Task: estimate the DFT-r2SCAN result for NbO-type WN.
Answer: resistivity times mean free path 12.0 10⁻¹⁶ Ω m², resistivity times mean free path, along the best axis 12.0 10⁻¹⁶ Ω m², resistivity times mean free path, along the worst axis 12.0 10⁻¹⁶ Ω m² and spin polarisation of the current, negative for the minority spin 0.00 %

Task: estimate the DFT-r2SCAN result for NiSbAs (space group P213).
Answer: resistivity times mean free path 35.5 10⁻¹⁶ Ω m², resistivity times mean free path, along the best axis 35.5 10⁻¹⁶ Ω m², resistivity times mean free path, along the worst axis 35.5 10⁻¹⁶ Ω m² and spin polarisation of the current, negative for the minority spin 0.00 %

Q: What does DFT-r2SCAN give for W$_{2}$Ta$_{2}$As (space group No. 99)?
A: The resistivity times mean free path is 19.2 10⁻¹⁶ Ω m², the resistivity times mean free path, along the best axis is 15.8 10⁻¹⁶ Ω m², the resistivity times mean free path, along the worst axis is 33.8 10⁻¹⁶ Ω m² and the spin polarisation of the current, negative for the minority spin is 0.00 %.

Task: estimate the DFT-r2SCAN result for IrRuFeGe (space group No. 216).
Answer: resistivity times mean free path 16.9 10⁻¹⁶ Ω m², resistivity times mean free path, along the best axis 16.9 10⁻¹⁶ Ω m², resistivity times mean free path, along the worst axis 16.9 10⁻¹⁶ Ω m² and spin polarisation of the current, negative for the minority spin 70 %

Task: estimate the DFT-r2SCAN result for SnCr$_{3}$C$_{6}$SbTe$_{2}$ (space group No. 156).
Answer: resistivity times mean free path 31.6 10⁻¹⁶ Ω m², resistivity times mean free path, along the best axis 21.0 10⁻¹⁶ Ω m² and spin polarisation of the current, negative for the minority spin 0.00 %

Q: What does DFT-r2SCAN give for Ti$_{5}$ScN$_{3}$ (space group No. 31)?
A: The resistivity times mean free path is 19.4 10⁻¹⁶ Ω m², the resistivity times mean free path, along the best axis is 14.5 10⁻¹⁶ Ω m², the resistivity times mean free path, along the worst axis is 24.5 10⁻¹⁶ Ω m² and the spin polarisation of the current, negative for the minority spin is 0.00 %.

Q: What does DFT-r2SCAN give for Sc$_{2}$LaO$_{4}$ (space group No. 63)?
A: The resistivity times mean free path is 30.2 10⁻¹⁶ Ω m², the resistivity times mean free path, along the best axis is 14.5 10⁻¹⁶ Ω m², the resistivity times mean free path, along the worst axis is 104.4 10⁻¹⁶ Ω m² and the spin polarisation of the current, negative for the minority spin is 0.00 %.

Q: What does DFT-r2SCAN give for Zr$_{5}$Ge$_{3}$ (space group No. 193)?
A: The resistivity times mean free path is 25.5 10⁻¹⁶ Ω m², the resistivity times mean free path, along the best axis is 18.4 10⁻¹⁶ Ω m², the resistivity times mean free path, along the worst axis is 31.5 10⁻¹⁶ Ω m² and the spin polarisation of the current, negative for the minority spin is 0.00 %.

Task: estimate the DFT-r2SCAN result for PtNiW (space group No. 15).
Answer: resistivity times mean free path 12.1 10⁻¹⁶ Ω m², resistivity times mean free path, along the best axis 7.3 10⁻¹⁶ Ω m², resistivity times mean free path, along the worst axis 29.8 10⁻¹⁶ Ω m² and spin polarisation of the current, negative for the minority spin 0.00 %